DFT results

With MACE-MPA-0 (machine-learned potential), we obtain for monoclinic Pt2RuNiSi4 (Pm) a bulk modulus of 180 GPa.

Calculations on orthorhombic Ga4P2AsSb (Pmm2) (using the In4P2AsSb cell parameters) with DFT-LDA yield a theoretical band gap of 0.00 eV.